Calculated properties

## the reaction CHCHCHCCCHO* + O* → CHCHCHCCCO* + OH* on Ru(10-11)
harmonic transition-state theory on rev-vdW-DF2 results
remark: this method missed its lab check on barriers
log10 of the forward rate constant in s⁻¹ (200 °C, per site at unit coverages): -5.8
log10 of the forward rate constant in s⁻¹ (300 °C, per site at unit coverages): -2.5
log10 of the forward rate constant in s⁻¹ (400 °C, per site at unit coverages): -0.2
log10 of the backward rate constant in s⁻¹ (300 °C, per site at unit coverages): 2.5

## B at the Σ3(111)[1-10] coherent twin boundary in fcc Cu, interstitial, 6.02 solute atoms per nm²
r2SCAN + Landauer transport results
remark: this method missed its lab check on pure metals' clean boundaries; the solute hardly binds there; the solute's site lies off the boundary plane; may not be converged
specific resistance added to the clean boundary's: 0.279 fΩ m²
specific resistance: 0.304 fΩ m²
mean electron reflection probability: 25.3 %
Landauer conductance per area: 0.8333 ×10¹⁵ S/m²

## oxygen vacancy (V_O) with adjacent aluminum-for-hafnium substitution (2 Al for 2 Hf) near the interface of amorphous In3GaZn2O8 with amorphous HfO2, 0.1 Å into the amorphous HfO2 from interface 1
r2SCAN results
remark: one site in one model; a nearby site is lower; a lower state of another sort isn't counted; includes a wider rearrangement of the stack; the same calculation in HSE06 missed its lab check
transition level above valence band of amorphous In3GaZn2O8 (+2/0): 0.01 eV

## Cl–Si(100)(2×1) with one Si–Cl bond per dimer atom, surface Si atom (bonded to Cl and 2 Si, and to F of the adsorbate; 2.0 Å below the adsorbate-free surface's top heavy atom; one of 2 alike) beside reacted XeF2 (split into Xe (with no bond to the surface) and 2 × F (on Si)), coverage 0.85 per nm²
HSE06 ΔSCF on r2SCAN+rVV10 geometries results
remark: its lab check passed, but had no case like this; other products may be lower
core-level Si 2p3/2 binding energy (from the vacuum level of the adsorbate-free surface, calibrated to one measured line): 107.09 eV
core-level Si 2p3/2 binding-energy shift (relative to the substrate's own line): 2.02 eV

## the reaction Si3H8* → SiH3SiH2* + SiH3* on Si-terminated tetragonal MoSi2(112) precovered with 12.1 O per nm², 1.24 nm² cell
harmonic transition-state theory on optB88-vdW//rev-vdW-DF2 results
remark: the same calculation in rev-vdW-DF2 missed its lab check on clean surfaces' barriers; the surface itself rearranges; the layer has a lower arrangement that the search missed; may include a further rebuilding of the surface; a lower path, on which other bonds change too, may exist; only an estimate, as no saddle converged
log10 of the forward rate constant in s⁻¹ (200 °C): -0.8
log10 of the forward rate constant in s⁻¹ (300 °C): 1.4
log10 of the forward rate constant in s⁻¹ (400 °C): 3.0
log10 of the backward rate constant in s⁻¹ (300 °C, per site at unit coverages): 5.3

## gas-phase ion-pair formation e⁻ + SiMe2(NHSiMe3) → SiMe2⁻ + NHSiMe3⁺ (rearranged) + e⁻
ωB97M-V//ωB97X-D3(BJ) results
remark: not checked against measurements
thermochemical threshold energy at 0 K: 8.86 eV

## zinc-blende InP (#216), lithium atom occupying an indium lattice site, charge -2, no free-carrier scattering, 1e20 defects/cm³, 300 K, relaxation-time approximation
PBEsol (partly with r2SCAN force constants) + T-matrix and Boltzmann transport results
remark: the same calculation in r2SCAN missed its lab check on dopants that give free carriers; the defect's scattering is probably a little low; the change in the bonds probably reaches beyond the atoms calculated
phonon frequency (below which 50% of the heat is carried): 0.95 THz
phonon mean free path (below which 50% of the heat is carried): 440 nm

## reaction 2 Ru(tmm)(CO)3(g) + 7 SiH2Cl2(g) → Ru2Si3(s) + 4 SiCl2(g) + 4 C2H2(g) + 6 CO(g) + 6 H2(g) + 6 HCl(g), tmm: trimethylenemethane
ωB97M-V with measured sublimation enthalpies and rev-vdW-DF2's formation energy of the solid results
remark: this method missed its lab check
reaction enthalpy at 298 K: 17.19 eV

## the second transition state in the aqueous cleavage of the Si-O bond of SiH3-OH by HF with H3O⁺, 3 further explicit waters, etchant at 1 mol/L, its parts already together, associative path; at this point: Si-O breaks and H transfer
B3LYP-D4/C-PCM results
Si-O distance (bond to the leaving group): 2.368 Å
magnitude of the imaginary frequency: 334 cm-1

## ALD surface step Al(CH3CH(CH2)CH3)F2* → AlF2* + CH3CH(CH2)CH3* on the Al/Ir-terminated IrAl(110) slab
harmonic transition-state theory on rev-vdW-DF2 results
remark: this method missed its lab check on barriers; an earlier saddle may be higher; no saddle was found on the path
log10 of the forward rate constant in s⁻¹ (200 °C): 10.2
log10 of the forward rate constant in s⁻¹ (300 °C): 10.8
log10 of the forward rate constant in s⁻¹ (400 °C): 11.2
log10 of the backward rate constant in s⁻¹ (300 °C, per site at unit coverages): 8.5
log10 of the reaction probability per collision from the gas (300 °C): 0.0

## F_O in amorphous In-Ga-Zn-O (In:Ga:Zn = 2:1:1), charge -1, as a fluoride ion, with two electrons trapped near it, with F bonded to Ga at 1.94 Å, Ga at 2.00 Å
r2SCAN results
remark: a learned potential made the glass; in a larger cell the conduction band may take its electrons
highest harmonic wavenumber of the defect's atoms, with the host held: 387 cm-1
Bader charge of that F: -0.80 e

## Ir(111)-(2×2) with 0.25 ML of O in fcc sites, surface Ir atom (bonded to 9 Ir, and to F of the adsorbate; 1.3 Å below the adsorbate-free surface's top heavy atom) beside intact adsorbed BF3, coverage 0.98 per nm²
RPBE ΔSCF on r2SCAN+rVV10 geometries results
remark: its lab check passed, but had no case like this; a bond of the surface opens
core-level Ir 4f7/2 binding energy (from the Fermi level, calibrated to one measured line): 60.51 eV
core-level Ir 4f7/2 binding-energy shift (relative to the substrate's own line): -0.30 eV

## gas-phase dissociative electron attachment e⁻ + MoCpBr → MoCp⁻ + Br
r2SCAN-D4//ωB97X-D3(BJ) results
remark: not checked against measurements
thermochemical threshold energy at 0 K: 3.61 eV

## zinc-blende AsGa (#216), gallium vacancy, net spin 1 μB at charge -2 and 0 μB at charge -3
HSE06 results
transition level above valence band (-2/-3): 0.72 eV
transition level below conduction band (-2/-3): 0.63 eV

## amorphous InGaZnO4 (cooled at 270 K/ps), In atom (bonded to 5 O; 3.92 Å from the defect) at interstitial H (charge -1; as a hydroxyl; nearest metals In at 2.5 Å, In at 2.5 Å, In at 2.8 Å, Zn at 2.8 Å and In at 3.0 Å)
HSE06 on r2SCAN geometries results
remark: such values missed their lab check, which had only other elements; a learned potential made the glass; metals trap two of the electrons, and in HSE06 such forms are almost never as stable as charge +1
quadrupole coupling C_Q of ¹¹⁵In: 361 MHz

## third transition state in the aqueous cleavage of the Si-Si bond of SiH2-Si on an edge of a ten-atom cage cut from silicon and capped with H, as on a (100) face (a cluster model of silicon) by HF2⁻, 3 further explicit waters, etchant at 1 mol/L, associative path; at this point: H transfer
B3LYP-D4/C-PCM results
Si-Si distance (bond to the leaving group): 3.664 Å
magnitude of the imaginary frequency: 869 cm-1